{"formula": "4H-PbI2", "case": "Bi_Pb, 12.5% Bi substitution", "xc": "r2SCAN+D3(BJ)", "remark": "doubtful: the moment doesn't fit the electron count, so bands are partly filled on this k-mesh", "cell spin magnetic moment [Bohr magnetons]": 0.778, "maximum site-projected spin moment [Bohr magnetons]": 0.288}
{"formula": "Pd8Au", "sg": "No. 139", "case": "(100)-oriented surface, film thickness 4.1 Å", "xc": "DFT-PBEsol", "surface energy [J m-2]": 2.0}
{"formula": "Mg2Pd2Ga3", "case": "(001) film, about 12 Å thick (on the ordered crystal's own axes)", "xc": "HSE12s", "E_vac − E_F [eV]": 4.0}
{"formula": "A15 V3Ir", "case": "Sb_Ir, sublattice concentration 1/8", "xc": "DFT-r2SCAN", "lattice constant a [Å]": 4.776, "average bond length at the dopant site (12 nearest neighbors) [Å]": 2.724, "relative change in volume per atom [%]": 1.246}
{"formula": "Ca2Au6Sb", "case": "(10-10) film, about 11 Å thick (on the ordered crystal's own axes), with Cu for the outermost Au", "xc": "DFT-PBEsol", "mean distance to the closest neighbouring atom [Å]": 2.664, "thickness excluding van der Waals radii [Å]": 8.406, "nearest-neighbour separation between a substitutional atom and the host film [Å]": 2.514}
{"formula": "GaAlSeS", "sg": "P3m1", "case": "sheet, 1 layer", "xc": "rVV10", "formation energy from the elements [eV/atom]": -0.7}
{"formula": "MnGaSn", "case": "thin film exposing the (001) face, roughly 12 Å in thickness, outermost Sn sites occupied by In", "xc": "DFT (LDA)", "magnetic moment per atom [μB per atom]": 0.7}
{"formula": "Sn2TiTe6", "sg": "No. 162", "xc": "DFT (LDA)", "density of states within about 0.4 eV of the Fermi energy [states/eV per atom]": 0.804}
{"formula": "Ga3Al5P5As3", "sg": "No. 8", "xc": "DFT-HSE06", "calculated largest E_g near the Fermi energy [eV]": 2.086, "calculated E_gap (HOMO-LUMO) [eV]": 2.086}
{"formula": "La2PdCuGe2", "sg": "No. 187", "case": "(11-20)-oriented surface, film thickness 8.6 Å", "xc": "DFT-r2SCAN", "density of states within about 0.2 eV of the Fermi energy [states/eV per atom]": 0.806}
{"formula": "BaPtTe", "sg": "No. 194", "xc": "DFT-r2SCAN", "formation energy from the elements [eV/atom]": -1.3}
{"formula": "Al2Te5", "sg": "No. 36", "xc": "SCAN", "remark": "doubtful: it includes the strain energy of another functional's geometry", "formation energy from the elements [eV/atom]": -0.4}
{"formula": "BaMg2AuSi", "sg": "No. 107", "case": "(100)-oriented surface, film thickness 4.5 Å", "xc": "rMS-RPBEl", "remark": "doubtful: it includes the strain energy of another functional's geometry", "surface energy [J m-2]": 0.8}
{"formula": "AuPd2InSn2", "sg": "No. 164", "case": "(11-20)-oriented surface, film thickness 4.6 Å", "xc": "DFT-HSE06", "remark": "doubtful: it includes the strain energy of another functional's geometry", "surface energy [J m-2]": 0.7}
{"formula": "HfTaW2Si4C8", "sg": "No. 8", "xc": "DFT-PBEsol", "avg. distance from Hf to its 4 NNs [Å]": 2.120, "avg. distance from Ta to its 4 NNs [Å]": 2.056}
{"formula": "Ni2Au3CuSn6", "sg": "P-3m1", "xc": "DFT-PBEsol", "density of states within about 0.4 eV of the Fermi energy [states/eV per atom]": 0.396}